First-principles data

RhIrLaAs₂ (#129) by HISS => density of states within about 0.2 eV of the Fermi level 0.401 states/eV per atom
CdZn₇Hf₄Y₄ (#139), pair in the close arrangement by r2SCAN => density of states within about 0.4 eV of the Fermi level 0.627 states/eV per atom, interaction energy of the pair (negative for attraction) -0.062 eV
Sc3Hf2ZrN6 (C2/m), (010) surface, 9.5 Å film by TM (remark: doubtful: it includes the strain energy of another functional's geometry) => surface energy 3.34 J/m2
CuGePS (#160), (11-20) face, film 9.3 angstroms in thickness by SOGGA (remark: doubtful: it includes the strain energy of another functional's geometry) => surface energy 0.70 J/m2